Simulation summary

## amorphous GaZnO_x (Ga/Zn = 2/1), 24 Zn atoms, defect-free, quenched sample 8
HSE06 on r²SCAN geometries results
remark: such values missed their lab check; a learned potential made the glass
site-averaged absolute value of C_Q for ⁶⁷Zn (all Zn sites): 25.5 MHz
mean absolute ⁶⁷Zn quadrupolar coupling constant C_Q over the 3 sites coordinated by 3 O atoms: 52.4 MHz
mean absolute ⁶⁷Zn quadrupolar coupling constant C_Q over the 20 sites coordinated by 4 O atoms: 21.2 MHz

## amorphous InGaZnO_x (In/Ga/Zn molar ratio 10/1/1), defect-free
HSE06 on r²SCAN geometries results
remark: such values missed their lab check; a learned potential made the glass
highest average absolute ⁶⁷Zn quadrupole coupling constant C_Q of 7 quenched models: 27.8 MHz
1σ configurational spread of the mean ⁶⁷Zn quadrupole coupling magnitude C_Q among 7 quenched configurations: 4.1 MHz
gallium-71 mean absolute C_Q (average of 7 quenched samples): 15.2 MHz
mean size of the quadrupole coupling C_Q of ⁷¹Ga, lowest of 7 quenched samples: 12.3 MHz
gallium-71 mean absolute C_Q (max of 7 quenched samples): 17.7 MHz
1σ of the mean absolute ⁷¹Ga C_Q over 7 quenched samples: 2.1 MHz

## amorphous In-Ga-Zn oxide (In:Ga:Zn = 3:2:1), 12 Zn atoms, defect-free, quenched sample 5
r2SCAN meta-GGA results
remark: such values missed their lab check; a learned potential made the glass
site-averaged absolute value of C_Q for ⁶⁷Zn (all Zn sites): 20.1 MHz
mean absolute ⁶⁷Zn quadrupolar coupling constant C_Q over the 6 sites coordinated by 4 O atoms: 22.3 MHz
mean absolute ⁶⁷Zn quadrupolar coupling constant C_Q over the 5 sites coordinated by 5 O atoms: 17.4 MHz

## amorphous InGaZnO_x (In/Ga/Zn molar ratio 4/1/1), defect-free
LAK on r²SCAN geometries results
remark: such values missed their lab check; a learned potential made the glass
highest average absolute ⁶⁷Zn quadrupole coupling constant C_Q of 7 quenched models: 31.0 MHz
1σ configurational spread of the mean ⁶⁷Zn quadrupole coupling magnitude C_Q among 7 quenched configurations: 4.2 MHz
gallium-71 mean absolute C_Q (average of 7 quenched samples): 15.9 MHz
mean size of the quadrupole coupling C_Q of ⁷¹Ga, lowest of 7 quenched samples: 13.6 MHz
gallium-71 mean absolute C_Q (max of 7 quenched samples): 18.0 MHz
1σ of the mean absolute ⁷¹Ga C_Q over 7 quenched samples: 1.6 MHz

## amorphous GaZnO_x (Ga/Zn = 5/1), 12 Zn atoms, defect-free, quenched sample 6
r2SCAN meta-GGA results
remark: such values missed their lab check; a learned potential made the glass
site-averaged absolute value of C_Q for ⁶⁷Zn (all Zn sites): 19.7 MHz
mean absolute ⁶⁷Zn quadrupolar coupling constant C_Q over the 6 sites coordinated by 4 O atoms: 17.2 MHz
mean absolute ⁶⁷Zn quadrupolar coupling constant C_Q over the 4 sites coordinated by 5 O atoms: 21.5 MHz